With r2SCAN+rVV10, we obtain for the band of the C-H stretch of CH3 bonded to N (mixed with the symmetric C-H stretch of CH3 bonded to N; the lower in wavenumber of 2 such; one mode per cell) at the reacting site after the step Hf-O-H* + Zr(NMe2)4 → Hf-O-Zr(NMe2)3* + HNMe2 (earlier: HfCl4 binds at O-H and loses Cl as HCl, then H2O replaces the grafted group's Cl with OH, releasing HCl (three times)) on low-cristobalite SiO$_{2}$(101) (single-silanol coverage: 4.9 nm⁻²) (cell area 1.6 nm²) (remark: the product may have lower forms) an average length of the stretching bonds of 1.102 Å and a Cartesian force constant of the bonded pair projected onto the bond axis of 27.1 eV/Å². With r2SCAN+rVV10, we obtain for the reaction N-SiBr3* + NH3 → N-SiBr2(NH2)* + HBr (co-reactant's ligand exchange; following N-H* + SiBr4 → N-SiBr3* + HBr; the grafted Si is bonded to one NH of the surface) on β-Si$_{3}$N$_{4}$(0001) surface with 6.0 NH$_{2}$/nm² and 6.0 NH/nm² (1.50 nm² supercell) a length of the new silicon–nitrogen bond in the reaction product of 1.69 Å. Calculations on Na_W in a-W$_{36}$Si$_{14}$N$_{50}$ (mean value over the sites sampled) with PBEsol on r2SCAN geometries (remark: not checked against measurements; a learned potential made the glass) yield an E$_{f}$ of the substitutional defect relative to bulk Na and bulk W of 0.36 eV. With ωB97M-V/SMD//B3LYP-D4 with no outer waters, we obtain for the aqueous [Sb(C$_{2}$H$_{4}$NO$_{2}$)(OH)$_{5}$]⁻ ion (octahedral, singlet, ligand bound by 1 amine N; ligand, in any protonation state: glycinate) a partial charge on Sb from IAO population analysis of 2.36 e, a q$_{IAO}$(glycinate) of -0.61 e, an average IAO charge per hydroxide ligand of -0.55 e and a maximum hydrogen IAO charge of 0.399 e. Calculations on the reaction CH3* + H* → CH4(g) (recombinative desorption) at two bonded surface atoms (Al-CH3 and Sb-H) on otherwise bare AlSb(110) (1.61 nm² surface cell) with r2SCAN+rVV10 (remark: not checked against measurements) yield an E$_{rxn}$ to fully separated products of -0.09 eV, a reaction energy ΔE before by-product desorption, products adsorbed of -0.27 eV and a desorption energy of the gaseous product of 0.18 eV. With HSE06 ΔSCF on r2SCAN geometries, we obtain for an O atom (neighbours Ga at 1.80 Å (which has 4 O), Ga at 1.89 Å (4 O), Zn at 1.98 Å (4 O)) in amorphous Ga-Zn oxide (Ga:Zn = 1:2) (defect-free, quenched sample 3) (remark: not checked against measurements; a learned potential made the glass) a ΔE$_{B}$(O 1s) with respect to the pristine-film O average of 0.05 eV. With ωB97X-D3(BJ), we obtain for gaseous Te(NEtMe)2⁺ (doublet, cation of: bis(ethylmethylamido)tellurium) (remark: the ion is at best metastable) a shortest center-to-ligand Te-N distance of 1.923 Å, a center-to-ligand d$_{max}$(Te–N) of 1.979 Å and an angle N-Te-N of 101 degrees. Calculations on a complex of a Ge substitutional on Al and a Ti substitutional on Al in wurtzite AlN (charge +1, spin 1/2, about Cs symmetry, nucleus: Al with 4 N at 1.87 to 1.90 Å, 3.16 Å from the atom with the most spin, mean of 2 alike) with HSE06 (remark: the isotropic part lacks core polarization) yield an aluminum-27 A-tensor principal value closest to zero of 9.18 MHz, a ²⁷Al principal hyperfine constant A$_{ii}$ (middle in magnitude) of 9.67 MHz and a largest-magnitude principal value of the ²⁷Al hyperfine tensor of 12.3 MHz. With r2SCAN+rVV10 on rev-vdW-DF2 geometries, we obtain for an ordered monolayer of the alcohol C8H18O (R-OH → RO* + ½ H2, R = octyl) on clean Al(111) (grafting density 4.84 molecules/nm², 1 per simulation cell) (remark: not checked against measurements) a work function of the surface without the monolayer of 4.21 eV. With DD-RSH-CAM, we obtain for a Cl substitutional on Te in cubic ordered Mg$_{0.75}$Cd$_{0.25}$Te (P$\bar{4}$3m, #215) (alloy with ordered site occupancies) a minimum Cl–Mg interatomic distance in charge state +1 of 2.58 Å, a displacement of Cl from the lattice site in charge state +1 of 0.35 Å, a minimum Cl–Mg interatomic distance in charge state -1 of 2.37 Å and a displacement of Cl from the lattice site in charge state -1 of 1.14 Å. Calculations on interstitial Pt in HfSiO4 (I41/amd) with HSE06 (remark: a lower state may be missing; a charge may not be stable; this method missed its lab check on levels) yield a spectral width of the emission at room temperature (e⁻ capture, initial q = +1) of 0.83 eV. With r²SCAN, we obtain for an O atom (neighbours In at 2.08 Å (which has 5 O), In at 2.09 Å (5 O), Zn at 2.18 Å (5 O), In at 2.38 Å (5 O); 1.88 Å from the defect) at an O vacancy (charge +2; the missing O was bonded to 2 In and 1 Zn; nearest metals Zn at 2.3 Å, In at 2.3 Å, In at 2.5 Å, Zn at 3.0 Å and Zn at 3.1 Å) in amorphous In-Zn oxide (In:Zn = 5:1) (remark: such values missed their lab check; a learned potential made the glass; the sign means little, as η is near 1) a nuclear quadrupole coupling constant C_Q of ¹⁷O of -3.46 MHz and an EFG asymmetry parameter η of 0.98. With r²SCAN, we obtain for the rearranged defect that replaces one Al with O in RuAl (Pm-3m) (remark: not checked against measurements; it's magnetic in only some functionals) a formation energy relative to that of off-center O on Al's site of -0.78 eV. Calculations on an O atom (neighbours Ga at 1.93 Å (which has 4 O), Ga at 1.99 Å (5 O), Zn at 2.06 Å (4 O), In at 2.29 Å (6 O); 2.32 Å from the defect) at an O vacancy with one H 6.8 Å away (charge +1; as H on metal; the missing O was bonded to 2 In, 1 Ga and 1 Zn; the metals nearest to the vacant site are Zn at 1.9 Å, In at 1.9 Å, Ga at 2.3 Å, In at 2.5 Å and In at 3.4 Å) in amorphous multicomponent oxide with In, Ga and Zn cations in a mole ratio of 3:2:1 with r²SCAN (remark: not checked against measurements; a learned potential made the glass; includes a lasting rearrangement of the glass; without the cell's charged background, about 0.2 eV higher per unit of positive charge; with the core hole its sign may differ) yield a ΔE$_{B}$(O 1s, initial state) with respect to the pristine-film O average of 0.89 eV and an O 1s binding energy shift in the initial-state approximation, relative to the same atom without the defect of 0.93 eV. Calculations on a complex of interstitial H and interstitial H in zinc blende GaP (charge state 0) with r²SCAN (remark: such values missed their lab check, which had only other elements; one k-point can split like atoms by about 0.3 eV) yield an initial-state contribution to the Ga 2p XPS binding-energy shift from the pristine crystal, averaged over 4 atoms 2.4 Å from the defect centre of 0.08 eV, an initial-state contribution to the P 2p XPS binding-energy shift from the pristine crystal, averaged over 3 atoms 2.7 Å from the defect centre of 0.00 eV, an initial-state contribution to the P 2p XPS binding-energy shift from the pristine crystal, averaged over 3 atoms 2.8 Å from the defect centre of -0.03 eV and an initial-state contribution to the Ga 2p XPS binding-energy shift from the pristine crystal, averaged over 4 atoms 4.5 Å from the defect centre of 0.00 eV. Calculations on a complex of a Zn substitutional and interstitial Cr in diamond cubic Si (Fd$\bar{3}$m, #227) (charge 0, spin 2, about Cs symmetry, nucleus: Zn with 4 Si at 2.28 to 2.53 Å and 1 Cr at 2.45 Å, part of the defect, 2.45 Å from the atom with the most spin) with DD-PBE0 on HSE06 geometries yield a zinc-67 nuclear quadrupole coupling constant (NQCC) of -38.5 MHz and a local spin population from Voronoi analysis of -0.015 electrons. Calculations on gaseous PHMe2 (name: dimethylphosphine) with binary-encounter-Bethe (BEB) theory on G0W0 levels//ωB97X-D3(BJ) (remark: not checked against measurements) yield a total electron impact ionisation cross-section at 10 eV of 0.184 Å², a total electron impact ionisation cross-section at 12 eV of 0.624 Å², a total electron impact ionisation cross-section at 15 eV of 1.79 Å², a total electron impact ionisation cross-section at 20 eV of 4.38 Å², a total electron impact ionisation cross-section at 30 eV of 7.92 Å² and a total electron impact ionisation cross-section at 50 eV of 10.5 Å². With PBEsol on HSE06 geometries, we obtain for a complex of a N substitutional on O and an Al vacancy in theta-Al$_{2}$O$_{3}$ (charge -3, spin 1/2, on the Al site with 4 O at a mean 1.77 Å and the O site with 3 Al at a mean 1.83 Å, about Cs symmetry, nucleus: Al with 6 O at 1.80 to 2.08 Å, part of the defect, 6.52 Å from the atom with the most spin) a ²⁷Al nuclear quadrupole coupling constant (NQCC) of -11.9 MHz and a local spin population from Voronoi analysis of 0.000 electrons. Calculations on the etch step CH3F(g) → CH3 (on 3 Ta) + F (on 3 Ta) (CH3F breaking its C-F bond) on θ-TaN(0001) with Ta as the outermost layer, clean (0.89 nm² surface cell) with transition-state theory on RPBE//r2SCAN+rVV10 (remark: not checked against measurements; a structure isn't fully relaxed; its electronic state is in doubt; the surface is metastable, as it has a lower form) yield a log10 of the reaction rate per free site (s⁻¹) from the gas at 1 Torr and 25 °C of -9.7, a log10 of the reaction rate per free site (s⁻¹) from the gas at 1 Torr and 250 °C of -4.0 and a log10 of the reaction rate per free site (s⁻¹) from the gas at 1 Torr and 600 °C of -0.7. Calculations on cubic RhAl (Pm$\bar{3}$m, #221) (tensile axis ∥ [100], all other σ$_{ij}$ = 0) with r²SCAN (remark: past the first instability in r2SCAN) yield a strain energy at 57.5% tensile strain of 1114.2 meV atom⁻¹, a strain energy at 60% tensile strain of 1186.3 meV atom⁻¹ and a strain energy at 62.5% tensile strain of 1257.2 meV atom⁻¹. Calculations on the TiF$_{4}$* → TiF$_{3}$* + F* step on Al$_{3}$Ti(110) with Al termination and 15.0 F per nm² preadsorbed (surface cell area 1.4 nm²) with RPBE//rev-vdW-DF2 (remark: the layer has a lower arrangement that the search missed; the surface itself rearranges; the layer rearranges into a higher form than its reference, and a lower one may exist; may include a further rebuilding of the surface; a lower path, on which other bonds change too, may exist; only an estimate, as no saddle converged; it binds differently on the clean surface) yield a change in transition-state energy from the clean surface, with both energies relative to the gas of 3.82 eV. With r2SCAN with semicore states, we obtain for an In atom (bonded to 5 O at 2.10 to 2.21 Å) in amorphous multicomponent oxide with In, Ga and Zn cations in a mole ratio of 4:1:1 (melt-quench model no. 5, without defects) (remark: such values missed their lab check, which had only other elements; a learned potential made the glass) an indium-115 quadrupolar coupling C_Q of 186 MHz. Calculations on the gas-phase reaction TiH4 + NH3 → TiH3(NH2) + H2 with PBE0-D3(BJ) (remark: not checked against measurements) yield a reaction entropy at a temperature of 298 K and a pressure of 1 bar of 2 J/(mol K). With r2SCAN+rVV10, we obtain for the etch step HCl(g) → Cl (on 1 Zn) + H (on 1 S), with the surface's Zn-S parted (HCl splitting its H-Cl bond, starting over Zn and S) on bare zinc-blende ZnS(110) (1.22 nm² surface cell) (remark: not checked against measurements; a lower path may exist) an activation energy E$_{a}$ with respect to the adsorbed reactant state of 0.64 eV, a barrier height relative to the separated reactants of 0.04 eV and an activation energy of the reverse reaction of 0.27 eV.